Computed values

TiN(100) (clean surface), C atom (bonded to 3 H and C; one of 3 alike) of intact adsorbed GaEt3, surface coverage 0.86 nm⁻² by PBEsol ΔSCF on r2SCAN+rVV10 geometries (remark: not checked against measurements; the hole is probably overscreened in this small cell) => core-level C 1s binding-energy shift (relative to C bonded to 3 H and C in gaseous GaEt3, after adding the adsorbate-free surface's work function) -1.84 eV
gas-phase formation of TaHF4 and SiH3SiH2F from TaF5 and Si2H6 via ligand exchange by ωB97M-V//ωB97X-D3(BJ) (remark: not checked against measurements) => reaction enthalpy at 298 K 52.9 kJ/mol, Gibbs energy of reaction at 100 °C and 1 bar 42.9 kJ/mol, Gibbs energy of reaction at 200 °C and 1 bar 40.4 kJ/mol, Gibbs energy of reaction at 300 °C and 1 bar 37.8 kJ/mol, Gibbs energy of reaction at 400 °C and 1 bar 35.3 kJ/mol